Computed values

| Compound | Space group | Functional | E_form [eV atom⁻¹] |
|---|---|---|---|
| VCo3Zn2 | Cmmm | DFT-r2SCAN | -0.1 |
| Pu3NaK4O8 | R-3m | DFT-r2SCAN | -2.6 |
| Ti6Ga2N | I4/mmm | DFT-r2SCAN | -0.7 |
| PdCo2Se4 | C2/m | DFT-r2SCAN | -0.3 |
| Ni3Fe | P-6m2 | DFT-r2SCAN | 0.0 |
| Ir3Ho5 | P4/ncc | DFT-r2SCAN | -0.9 |
| HfYB4 | P6/mmm | DFT-r2SCAN | -0.9 |
| Ga5Ag7Ca | Imm2 | DFT-r2SCAN | -0.1 |
| Cu4PtSc | F-43m | DFT-r2SCAN | -0.4 |
| InYI6 | C2 | r²SCAN+rVV10 | -1.1 |
| Ni5Mg2P3 | Cmc2_1 | DFT-r2SCAN | -0.5 |
| Sn4AuPd3Ca2 | P-4m2 | DFT-r2SCAN | -0.6 |